m-HfO₂, Sc incorporated on the Hf sublattice neighboring Si incorporated on the Hf sublattice (Sc_Hf–Si_Hf), charge -2, spin 1/2, about C1 symmetry, nucleus: Sc with 7 O at 2.05 to 2.31 Å, part of the defect, 2.88 Å from the atom with the most spin / hybrid DFT (HSE06) (remark: transition-metal guests' couplings missed their lab check) / ⁴⁵Sc HFC principal component A_ii (smallest by absolute value) 5.34 MHz / ⁴⁵Sc A-tensor principal component of intermediate magnitude 5.66 MHz / largest-magnitude principal ⁴⁵Sc HFCC 7.69 MHz / core spin-polarisation part of the isotropic HFCC of scandium-45 -0.04 MHz